First-principles data

Q: What does PBEsol ΔSCF on r²SCAN+rVV10 geometries give for a surface Mo atom (bonded to O, H and 10 Mo; 1.2 Å below the adsorbate-free surface's top heavy atom; one of 2 alike) beside reacted SiH3(NiPr2) (split into C6H16NSi (on O) and H (on Mo)) on Mo(110), with half a layer of O in threefold hollows (2×1) (coverage 0.89 per nm²) (remark: its lab check passed, but had no case like this; other products may be lower)?
A: The core-level Mo 3d5/2 binding energy (from the Fermi level, calibrated to one measured line) is 227.98 eV and the core-level Mo 3d5/2 binding-energy shift (relative to the substrate's own line) is 0.09 eV.